First-principles data

| compound | space group | case | method | result |
|---|---|---|---|---|
| Sr₃Ir₂C (strontium iridium carbide) | C2/c, no. 15 | (111) facet, top layer Sr, then Sr | r²SCAN | Δz of surface Sr (positive away from the slab center) -0.88 Å |
| Ho-Cu-In compound HoCuIn | P6̄2m, no. 189 | (101̄0) facet, top layer half a layer of HoCuIn, then In | r²SCAN | Δz of surface Cu (positive away from the slab center) -0.23 Å; Δz of surface Ho (positive away from the slab center) -0.27 Å; Δz of surface In (positive away from the slab center) 0.12 Å |
| BiMnO(AsO4) | P-1 | (001) surface, ending in half a plane of O over Mn | r2SCAN+U | Δz of surface O (positive away from the slab center) 0.05 Å |
| fluorite ZrO₂(211) slab | - | top layer half a layer of ZrO₂, then ZrO₂ | r²SCAN | Δz of surface Zr (positive away from the slab center) -0.28 Å; Δz of surface O (positive away from the slab center) 0.14 Å |
| 6H-Ru₂YBa₃O₉(101̄0) slab | - | top layer half a layer of Ba₂Y₂, then O | r²SCAN | Δz of surface Ba (positive away from the slab center) -0.33 Å; Δz of surface Y (positive away from the slab center) -0.13 Å |
| AlCs₃Ge₂O₇(110) slab | C2/c, no. 15 | top layer half a layer of Cs₄O₂, then Ge | r²SCAN | Δz of surface O (positive away from the slab center) -0.05 Å |
| paraelectric hexagonal YMnO3 | P63/mmc | (10-11) surface, ending in half a plane of Y over 2 O | r2SCAN+U | Δz of surface Y (positive away from the slab center) -0.30 Å |
| RbCrV2O7 | P2/c | (11-2) surface, ending in half a plane of O over half a plane of O and O | r2SCAN+U | Δz of surface O (positive away from the slab center) 0.01 Å |
| Ca-Cu-In compound CaCu₄In | F4̄3m, no. 216 | (110) facet, top layer half a layer of Cu, then CaCu₂In | r²SCAN | Δz of surface Cu (positive away from the slab center) -0.31 Å |
| AlYCO(101̄0) slab | P6₃mc, no. 186 | top layer half a layer of Al₂O₂, then YC | r²SCAN | Δz of surface Al (positive away from the slab center) -0.52 Å; Δz of surface O (positive away from the slab center) -0.12 Å |
| Hf₃MoC₄ (hafnium molybdenum carbide) | R3̄m, no. 166 | (0001) facet, top layer half a layer of Mo, then C | r²SCAN | Δz of surface Mo (positive away from the slab center) -0.28 Å |
| NaHF₂(010) slab | Pnnm, no. 58 | top layer F, then NaH | r²SCAN | Δz of surface F (positive away from the slab center) -0.06 Å |